DFT results

Within DFT (r2SCAN), helium hopping between interstitial positions in IrSi (Pnma, #62) (He kick-out mechanism on the Si sublattice, rate-limiting saddle for [010] diffusion, 4 Si and 6 Ir around He, host Si relaxed off-site) is found to have a ħω of He (softer of two modes perpendicular to the path, fixed host) of 72 meV and an energy ħω of the higher of the two He modes transverse to the diffusion path (frozen lattice) of 89 meV.
Within DFT (r2SCAN), interstitial He in Ti (P63/mmc) (another low site, He next to 4 Ti, 1.65 Å from the nearest ideal Ti site) is found to have an energy quantum of the softest of the three localised helium vibrations with the host held fixed of 50 meV, an intermediate ħω of the three localized He modes in a rigid host lattice of 50 meV and a highest of the three localised-mode energies of helium (frozen host) of 76 meV.